Calculated properties

1. H-covered Ge(110), neutral Pb atom on Ge's site, 1.36 nm² cell: ωB97M-V//r2SCAN+rVV10 (remark: r2SCAN+rVV10 missed its lab check) E_seg(6→surface), negative = favourable 0.14 eV, 6th-to-2nd-layer segregation energy, negative when segregation is favoured -0.08 eV, 6th-to-3rd-layer segregation energy, negative when segregation is favoured -0.02 eV, ΔE(6→4), negative when favorable -0.01 eV
2. Al1 N1, vacancy-Ca pair (Vac_N–Ca_Al), spin state with total moment 1 μB for defect charge +1 and 0 μB for defect charge 0: HISS + one-dimensional multiphonon theory with HSE06 coupling (remark: such values missed their lab check badly, and real capture can be far faster) hole capture cross section by direct multiphonon emission at 300 K for the defect in charge state 0 1.7e-17 cm²
3. Ga1 N1, Ir-for-Ga substitution (Ir_Ga), charge +2, atom: Ir with 4 N at 1.93 to 1.98 Å, part of the defect: DFT-r2SCAN Ir Bader charge q (ground state) 1.22 e
4. amorphous multicomponent oxide with In, Ga and Zn cations in a mole ratio of 4:1:1, In atom (bonded to 5 O; 3.47 Å from the defect) at interstitial H (charge -1; as H on metal; nearest metals In at 1.8 Å, In at 3.1 Å, In at 3.4 Å, In at 3.5 Å and In at 3.5 Å): DFT-r2SCAN (remark: not checked against measurements; a learned potential made the glass; usually not the lowest form at this charge; without the cell's charged background, about 0.2 eV higher per unit of positive charge; with the core hole its sign may differ) initial-state ΔBE(In 1s) vs. the In mean in the defect-free film -0.21 eV, defect-induced initial-state shift in the In 1s binding energy of the same atom -0.05 eV
5. AbbA BaaB-stacked GaSe-type Ga2SSe bilayer, upper layer S-Ga-Ga-Se and lower layer Se-Ga-Ga-S from the bottom, stacking listed bottom to top, anions in uppercase: rev-vdW-DF2 (remark: not checked against measurements) calculated band-gap energy 1.7 eV
6. bilayer of α-In2Se3-type Al2Se3 (fourfold side down) on α-In2Se3-type Al2Se3 (fourfold side up) in AcBbA CbBaC stacking, stacking listed bottom to top, anions in uppercase: optB86b-vdW (remark: not checked against measurements) interlayer shear phonon frequency with the layers treated as rigid 13.8 1/cm, wavenumber of the rigid-layer breathing mode 25.6 1/cm
7. dissociation of adsorbed HI into adsorbed H and I on Mo(110) with 6.2 preadsorbed Br atoms per nm², 1.12 nm² of surface per periodic cell: r2SCAN+rVV10//rev-vdW-DF2 (remark: the same calculation in rev-vdW-DF2 missed its lab check on clean surfaces' barriers; any barrier to entering the layer is left out; the saddle is mainly another motion than the bond's breaking) transition-state energy relative to the gas-phase reactant -0.57 eV
8. BaSnO3 (Pm-3m), cleavage on the (110) plane, cubic perovskite structure, a cut that shares one atomic plane's atoms between the two sides, with O outermost on both sides: r2SCAN+rVV10 on r2SCAN geometries (remark: not checked against measurements; may depend on the slab's thickness) relaxed work of separation W_sep in the 1×1 surface cell (both surfaces combined) 3.33 J/m^2
9. reaction Ir(MeCp)(cod)* → Ir(cyclo[C(CH2)CHCHCHCH])(cod)* + H* on Ir(111) precovered with 5.0 O per nm², 1.61 nm² cell, cod: 1,5-cyclooctadiene: harmonic transition-state theory on rev-vdW-DF2 (remark: this method missed its lab check on clean surfaces' barriers; may be too fast, as any rise to the separated fragments isn't counted) log10 of the forward rate constant in s⁻¹ at 200 °C 6.3, log10 of the forward rate constant in s⁻¹ at 300 °C 7.5, log10 of the forward rate constant in s⁻¹ at 400 °C 8.3
10. amorphous ZrO2 film on amorphous Al2O3, O vacancy (charge +2; 5.5 Å into the amorphous ZrO2 from the interface; nearest its centre are O at 2.1 Å, O at 2.2 Å and Zr at 2.2 Å) in a stack: PBEsol on HSE06 geometries (remark: atoms' shifts narrowly missed their lab check; one small model of the interface; includes a wider rearrangement of the stack) defect-induced Zr 3d BE shift in the initial-state approximation (one atom, 2.4 Å from the defect center) 0.32 eV, defect-induced O 1s BE shift in the initial-state approximation (one atom, 2.8 Å from the defect center) -0.07 eV, defect-induced O 1s BE shift in the initial-state approximation (one atom, 3.0 Å from the defect center) 0.40 eV, defect-induced O 1s BE shift in the initial-state approximation (one atom, 3.3 Å from the defect center) 0.12 eV, defect-induced O 1s BE shift in the initial-state approximation (one atom, 3.4 Å from the defect center) 0.13 eV, defect-induced O 1s BE shift in the initial-state approximation (one atom, 3.5 Å from the defect center) 0.28 eV
11. adsorbed Al(CH3)F on Pt(111): RPBE//rev-vdW-DF2 (remark: the same calculation in rev-vdW-DF2 missed its lab check; a bond is so stretched that an adsorbate may be little more than its pieces; some starts fell apart, so it may be short-lived) ΔE_f [Al(s), CH4(g), HF(g), H2(g) reference] -2.23 eV
12. gaseous Hf(OiPr)3, name: triisopropoxohafnium: G0W0@ωB97X-D3(BJ)//ωB97X-D3(BJ) (remark: not checked against measurements) negative of the energy of occupied level 7 relative to vacuum, counted from the highest, degenerate levels grouped 13.6 eV, negative of the energy of occupied level 8 relative to vacuum, counted from the highest, degenerate levels grouped 13.7 eV, negative of the energy of occupied level 9 relative to vacuum, counted from the highest, degenerate levels grouped 14.7 eV, negative of the energy of occupied level 10 relative to vacuum, counted from the highest, degenerate levels grouped 15.3 eV, negative of the energy of occupied level 11 relative to vacuum, counted from the highest, degenerate levels grouped 16.2 eV, negative of the energy of occupied level 12 relative to vacuum, counted from the highest, degenerate levels grouped 19.1 eV
13. amorphous In-Ga-O with In:Ga = 1:2, O atom (bonded to 3 Ga; 3.21 Å from the defect) at an O vacancy (charge +2; the missing O was bonded to 1 In and 2 Ga; nearest metals Ga at 2.4 Å, In at 2.5 Å, Ga at 2.5 Å, In at 3.1 Å and Ga at 3.6 Å): DFT-r2SCAN (remark: such values missed their lab check; a learned potential made the glass; includes a lasting rearrangement of the glass) electric quadrupole coupling constant C_Q of the O-17 nucleus 5.14 MHz, asymmetry parameter η of the electric field gradient tensor 0.89
14. MgAl2O4 spinel (Fd-3m), Si on O's site: r2SCAN with HSE06 band edges (remark: the host's gap may be too narrow) (1+/0) defect level above the top of the valence band 4.58 eV, donor ionization energy (1+/0) 2.60 eV, acceptor ionization energy (0/1−) 5.50 eV, (0/1−) defect level below the bottom of the conduction band 1.68 eV, (1−/2−) defect level above the top of the valence band 6.03 eV, (1−/2−) defect level below the bottom of the conduction band 1.15 eV
15. uncovered (110) face of tantalum, surface Ta atom (bonded to 10 Ta, and to Si of the adsorbate; level with the adsorbate-free surface's top heavy atom) beside reacted SiH3(NiPr2) (split into C6H14NSi (on Ta) and 3 × H (on Ta)), adsorbed at an areal density of 0.81/nm²: PBEsol ΔSCF on r2SCAN+rVV10 geometries (remark: its lab check passed, but had no case like this; other products may be lower) binding energy of the Ta 4f7/2 photoemission line (zero at the Fermi level, calibrated using one measured line) 21.67 eV, binding energy offset of the tantalum 4f7/2 photoemission peak from the substrate's own peak 0.10 eV
16. bilayer of ZrSSe (Se-Zr-S from the bottom) on ZrSSe (S-Zr-Se from the bottom) in AbC AcB stacking, stacking listed bottom to top, anions in uppercase: rev-vdW-DF2 with spin-orbit coupling (remark: not checked against measurements) ΔV (electrostatic potential averaged over atomic sites, top layer − bottom layer) 79.3 mV